Calculated properties

formula & symmetry & system & theory & remark & energy of formation [eV/atom] & measured \\
\hline
Bi2 Sb2 Se1 Te5 & Cm & - & PBE+D3(BJ) & - & -0.15 & - \\
Al8 As6 P1 Sb1 & Pmm2 & - & DFT-PBEsol & - & -0.39 & - \\
Hf2 Mo1 O8 Ti1 & P-4m2 & - & DFT-r2SCAN & doubtful: it includes the strain energy of another functional's geometry & -3.19 & - \\
ordered In$_{0.5}$Al$_{0.5}$N & I-42d & - & DFT (LDA) & - & -1.13 & - \\
Hf1 O6 Pb2 Ti1 & P4/mmm & optimization started from an orthorhombic Pmmm cell & DFT-PBE & - & -2.39 & - \\
CuGaSSe & Cc & - & PET-OMat-S (machine-learned potential) & - & -0.52 & - \\
Al1 Ta1 W1 & P-6m2 & - & MACE-MPA-0 (machine-learned potential) & - & 0.11 & - \\
C1 Hf1 N2 Nb2 & P3m1 & - & DFT-PBEsol & - & -1.19 & - \\
SnGeSi12 & R3m & - & PET-MAD-S 1.6 (machine-learned potential) & - & 0.05 & - \\
Cu1 Sb1 Sr1 & F-43m & - & DFT-PBE & - & -0.55 & - \\
Cd2HgS2Se & P3m1 & - & SevenNet-l3i5 (machine-learned potential) & - & -0.47 & - \\
Co2 Cu1 Ta1 & P4/mmm & - & r2SCAN+rVV10 & doubtful: it includes the strain energy of another functional's geometry & 0.01 & - \\
Ag4 Cd2 Mg1 Sn1 & R-3m & - & PET-OMAD-S (machine-learned potential) & - & -0.08 & - \\
SnO & Pmn21 & - & DFT (LDA) & doubtful: it includes the strain energy of another functional's geometry & -1.39 & SnO (P4/nmm): formation enthalpy -285.8 kJ/mol, or -1.481 eV/atom (298 K) \\
O4 Se1 Zn1 & P2/c & - & DFT-PBEsol & doubtful: it includes the strain energy of another functional's geometry & -0.73 & O4 Se1 Zn1 (phase not stated): formation enthalpy -664.73 kJ/mol, or -1.1482 eV/atom (298.15 K, solution calorimetry) \\
Ge1 O4 Zr1 & P4/mmm & - & DFT-PBEsol & - & -2.22 & - \\
Cu7 Ni1 & Cmmm & - & LAK & doubtful: it includes the strain energy of another functional's geometry & 0.03 & - \\
Mo7 N8 V1 & P3m1 & - & SevenNet-0 (machine-learned potential) & - & -0.56 & - \\
BaSrSnTiO6 & Pmmm & - & DFT-r2SCAN & - & -2.98 & - \\
Ir2 Ni6 Si3 Ti1 & Pm & - & DFT-PBEsol & - & -0.58 & - \\
B3 N2 Sb1 & P-6m2 & - & rev-vdW-DF2 & - & 0.17 & - \\
C2 Ca3 In2 Zr3 & P-4m2 & - & DFT-r2SCAN & - & -0.40 & - \\
B2 Co1 Mn1 & Pmn2$_1$ & - & DFT (LDA) & doubtful: it includes the strain energy of another functional's geometry & -0.52 & - \\
Co3 Pt1 Te4 & P2/m & - & DFT-PBE & - & -0.06 & - \\
Al1 S3 Y1 & R32 & - & DFT-PBEsol & - & -1.52 & - \\
Cs2SnBrI5 & I4mm & - & PBE+D3 & - & -1.46 & - \\
As1 In3 Sb2 & I-4m2 & - & MACE-MPA-0 (machine-learned potential) & - & -0.15 & - \\
B12 C2 Ti1 & R-3m & - & DFT-PBE & doubtful: it includes the strain energy of another functional's geometry & -0.06 & - \\
Re1 S2 Se2 Sn1 & P2/m & - & DFT (LDA) & doubtful: it includes the strain energy of another functional's geometry & -0.31 & - \\
LaMnMg2 & P4/mmm & - & MACE-MPA-0 (machine-learned potential) & - & 0.14 & - \\
Ag1 Sc1 Se2 & P4/mmm & - & DFT (LDA) & doubtful: it includes the strain energy of another functional's geometry & -0.94 & - \\
Al1 C2 Cr4 Ga1 & P-6m2 & - & DFT-r2SCAN & doubtful: it includes the strain energy of another functional's geometry & -0.04 & - \\